First-principles data

Q: What does DD-RSH-CAM give for carbon-site iodine (IC) in beta-SiC?
A: The r_min(I–Si), charge state q = +2 is 2.42 Å, the I off-site displacement, q = +2 is 0.03 Å, the r_min(I–Si), charge state q = +1 is 2.44 Å and the I off-site displacement, q = +1 is 0.03 Å.